Simulation summary

Calculations on K substituting for Ba in BaAl4 (I4/mmm) (20% K) with LDA yield a N(E) within ~0.4 eV of E_F of 0.283 states/eV per atom.

With r²SCAN, we obtain for the (10-10) surface plane of Sc3CoGa3Sn2 (P-62m) (12.0 Å thin film) a N(E) within ~0.2 eV of E_F of 0.476 states/eV per atom.

With r²SCAN+SOC, we obtain for the (101) surface plane of Zr4CoGa (P4/mcc) (8.3 Å thin film) a N(E) within ~0.2 eV of E_F of 1.160 states/eV per atom.

Calculations on Ti3Ir2NiGa2Si (Amm2) with MACE-MPA-0 (machine-learned potential) yield an isotropic shear modulus μ (Hill approximation) of 66.72 GPa, a Young's modulus E in the Hill approximation of 173.9 GPa, a maximum zone-centre phonon frequency ω_max of the modelled cell of 306.6 1/cm, an enthalpy of mixing ΔH_mix from the P-62m end members Ti3Ir2NiGa3 and Ti3Ir2NiSi3 of -1.214 meV atom⁻¹, an isotropic Poisson ratio (VRH) of 0.303 and a longitudinal acoustic velocity (polycrystalline average) of 4.953 km s⁻¹.

Calculations on a thin film exposing the (010) face of ordered Mg0.2Cd0.2Zn0.6Te (thickness t ≈ 9 Å (ordered-cell indices)) with LDA yield a conduction band minimum below the vacuum level of 3.49 eV.

With HSE, we obtain for Mg3Sc2Co2 (P2/m) a N(E) within ~0.4 eV of E_F of 0.358 states/eV per atom.

With r²SCAN+D3(BJ), we obtain for SrCu3Si2 (P6_3/mmc) a N(E) within ~0.4 eV of E_F of 0.343 states/eV per atom.

With r²SCAN, we obtain for Hf2CrB6 (P6/mmm) a N(E) within ~0.2 eV of E_F of 0.156 states/eV per atom, a spin polarisation in the vicinity of the Fermi level of 51.36 % and a maximum local spin moment of 2.373 Bohr magnetons.

With MACE-MPA-0 (machine-learned potential), we obtain for Ni_Co (8-fold site) in Fe2Co3 (I4/mmm) (1 out of 15) an energy of substitution of 0.27 eV.

Calculations on Zr2VMnGe2 (P-4m2) with GGA-PBEsol (remark: doubtful) yield an atomic volume of 16.1 A^3/atom.

Calculations on the (010) surface plane of ZrGe (zirconium monogermanide) (Cmcm) (10.1 Å thin film) with GGA-PBEsol yield an E_surf of 1.64 J/m2.

Calculations on Br_F in Rb2PbZnF6 (Fm-3m) (1 out of 24) with r²SCAN (remark: doubtful) yield an energy of substitution of 2.90 eV.

With r²SCAN+rVV10, we obtain for ordered HfS0.5Te1.5 (C2/m) a N(E) within ~0.4 eV of E_F of 0.166 states/eV per atom.

Calculations on the (11-20) surface plane of GaAl5 (P-6m2) (8.5 Å thin film) with HSE yield an E_vac − E_F of 4.04 eV.

Calculations on a sheet of InSe2 (C2/m) (2 layers) with rVV10 yield a conduction band minimum below the vacuum level of 5.51 eV.

With HSE, we obtain for Ni_V^0 in VNi3Se4 (P-43m) (supercell of 32 atoms) a N(E) within ~0.4 eV of E_F of 0.627 states/eV per atom.

Calculations on the (100) surface of W2RuNi (I4/mmm) (7.6 Å film) with HSE yield a N(E) within ~0.2 eV of E_F of 0.597 states/eV per atom.

With GGA-PBEsol, we obtain for the (110) surface plane of Pt5Cu (C2/m) (5.3 Å thin film) an E_vac − E_F of 5.55 eV.

Calculations on Va_Cr^0 in VCrMnSi (F-43m) (supercell of 32 atoms) with GGA-PBEsol yield a N(E) within ~0.4 eV of E_F of 0.707 states/eV per atom, a spin polarisation in the vicinity of the Fermi level of -41.57 %, a total spin moment m_s of the cell of 15 Bohr magnetons and a maximum local spin moment of 1.445 Bohr magnetons.

Calculations on NbTi2Te6 (C2/m) with MS-PBEl yield a N(E) within ~0.4 eV of E_F of 0.542 states/eV per atom.

With vdW-DF-C09, we obtain for Cs2PtF6 (caesium hexafluoroplatinate(IV)) (Fm-3m) a calculated bandgap of 2.72 eV.

With r²SCAN, we obtain for the (001) surface plane of YbNi4As2 (P4_2/mnm) (5.5 Å thin film) an E_vac − E_F of 4.04 eV.

With r²SCAN, we obtain for Ca2Cu3InSn4 (P-4m2) an atomic volume of 22.5 A^3/atom.

In the lab, Ga0.6Al0.4As (alloy, F-43m) shows a band gap of 1.92 eV (film, 296 K, band-edge photoluminescence peak energy, composition by AES). With HSE, we obtain for ordered Ga0.6Al0.4As (I-4m2) a calculated bandgap of 1.83 eV.

Calculations on CrPO5 (Cc) with r²SCAN yield a lattice parameter along the a axis of 7.196 Å, a length of lattice vector b of 6.843 Å and a cell length c of 7.161 Å.

Calculations on the (001) surface of BaNiSb (P213) (13.6 Å film) with MS0 yield a calculated bandgap of 0.00 eV.

Calculations on V4WIr5 (P4/mmm) with GGA-PBEsol yield an E_f of -0.46 eV/atom.

Calculations on BaAg2Al2 (I4/mmm) with MACE-MPA-0 (machine-learned potential) yield a lowest zone-center optical phonon frequency (negative if imaginary) of 71.25 1/cm.

With HSE, we obtain for Fe5CoNi2 (P1) (short dopant–dopant distance) a N(E) within ~0.4 eV of E_F of 0.308 states/eV per atom, a spin polarisation in the vicinity of the Fermi level of -31.64 %, a total spin moment m_s of the cell of 36.63 Bohr magnetons and a maximum local spin moment of 3.151 Bohr magnetons.

Calculations on TiCrAl6 (P4/mmm) with PBEsol+DMFT yield a largest long-lived d-shell local moment in the paramagnetic state of 1.636 Bohr magnetons, a largest instantaneous d-shell magnetic moment of 2.474 Bohr magnetons and a mass enhancement m*/m of 3.656.

Calculations on v_Sn^0 (next to 3 Sb and 3 Se) in ordered Sn3SbTe0.5Se1.5 (P-1) (36-atom simulation cell, with respect to the elemental phases) with GGA-PBEsol (remark: doubtful) yield a defect formation energy of 0.92 eV.

Calculations on Co4PdNi (P3m1) with GGA-PBEsol yield a lowest zone-center optical phonon frequency (negative if imaginary) of 66.56 1/cm.